r²SCAN predicts that TiPt7 (I4/mmm) (-0.5% biaxial strain in the (001) plane) has a volume of 15 Å³/atom.

optPBE-vdW predicts that LaAu$_{2}$InO$_{4}$ (C2/m) has a volume of 18 Å³/atom.

r²SCAN gives ordered Ca$_{3}$Sn$_{0.5}$Si$_{0.5}$O (P4/mmm) (+2.4% biaxial strain parallel to (110)) a volume of 22 Å³/atom.

HSE06 gives MgScAlTe$_{4}$ (I$\bar{4}$) a volume of 35 Å³/atom.